{"formula": "BaBi5", "sg": "Immm", "case": "(100) surface, 5.1 Å film", "xc": "PBEsol", "remark": "doubtful", "DOS within ~0.2 eV of E_F [states/eV per atom]": 0.401}
{"formula": "C54 titanium disilicide", "sg": "Fddd", "xc": "HSE06", "DOS within ~0.4 eV of E_F [states/eV per atom]": 0.282}
{"formula": "cotunnite hafnium oxide", "case": "Ti substituting for Hf (Ti_Hf), 1 out of 16", "xc": "AM05", "remark": "doubtful: it includes the strain energy of another functional's geometry", "substitution energy E_sub [eV]": 1.88}
{"formula": "NiAs-type magnesium telluride", "case": "Re substituting for Mg (Re_Mg), 1 out of 18", "xc": "HSE06+SOC", "remark": "doubtful", "computed largest spacing between adjacent energy levels near the Fermi level [eV]": 1.178, "experiment": "undoped MgTe (phase not stated): band gap = 3.6 eV"}
{"formula": "CdTiAlGa", "sg": "Pmm2", "xc": "HISS", "DOS within ~0.4 eV of E_F [states/eV per atom]": 0.249}
{"formula": "Hf2CrN3", "sg": "I4/mmm", "case": "(001) surface, 19.7 Å film", "xc": "r2SCAN+rVV10", "work function [eV]": 2.26}
{"formula": "FeNb2Te3S3", "sg": "Cm", "xc": "PBEsol", "DOS within ~0.4 eV of E_F [states/eV per atom]": 0.520, "spin polarization around the Fermi energy [%]": -39.86, "largest single-site spin moment (m_max) [μB]": 2.541}
{"formula": "InGa5Sb6", "sg": "P3m1", "case": "neutral Ga vacancy (site 5 of 5), 36-atom cell", "xc": "vdW-DF2", "remark": "doubtful: the moment doesn't fit the electron count, so bands are partly filled on this k-mesh", "computed gap between the highest occupied and lowest unoccupied levels [eV]": 0.000}
{"formula": "Ga₂Al₄N₅P", "sg": "P3m1", "case": "neutral interstitial N (Nᵢ), 36-site supercell, all Δμ = 0 relative to the elemental phases", "xc": "PBEsol", "defect formation energy [eV]": -0.83}
{"formula": "Fe₅Pt₃PdNi", "sg": "P4mm", "case": "(110) slab, film thickness 3.8 Å", "xc": "PBEsol", "surface energy γ [J m-2]": 2.40}
{"formula": "HgZn4Te5", "sg": "R3m", "xc": "PBEsol", "remark": "without LO-TO splitting", "highest Γ-point phonon frequency [cm-1]": 195}
{"formula": "Ca₃Sn", "sg": "P6₃/m", "case": "(101̄1) slab, film thickness 12.4 Å", "xc": "vdW-DF3-opt1", "computed E_g [eV]": 0.00}
{"formula": "Hf₂TaGe₆", "sg": "C222", "case": "(001) slab, film thickness 13.8 Å", "xc": "PET-OMAD-S (machine-learned potential)", "surface energy γ [J m-2]": 1.61}
{"formula": "Y₃WO₇", "sg": "C222₁", "xc": "r2SCAN", "a [Å]": 7.520, "b-axis length [Å]": 10.45, "c [Å]": 7.419}
{"formula": "BaScAuSe₃", "sg": "P2₁/m", "xc": "HSE06", "mean bond length at the Se site for 3-fold coordination [Å]": 2.715}
{"formula": "In₂Ga₂SSe₃", "sg": "Pm", "xc": "PBEsol+D3(BJ)", "electron effective mass m* [m₀]": 0.14}